{"formula": "La2ScRh3Sb4", "sg": "P-4m2", "xc": "r2SCAN meta-GGA", "permittivity at 633 nm (ε1)": 5.4, "permittivity at 633 nm (ε2)": 14}